[r2SCAN+rVV10] Hf(NMe2)4 adsorbed on Ge(111), with one H on each top Ge atom, not dissociated, surface concentration 0.80E14 cm-2: surface preparation energy (distortion to the adsorption geometry) = 0.03 eV, E_def(adsorbate) = 0.05 eV, interaction energy of the deformed adsorbate and surface = -0.66 eV, nonlocal vdW term of the adsorption energy = -0.54 eV